Simulation summary

[WC] Au4Nb (I4/m, no. 87), ε_[001] = -2.4%, uniaxial: mean density of states in a window of roughly ±0.2 eV centred on E_F = 0.993 states/eV per atom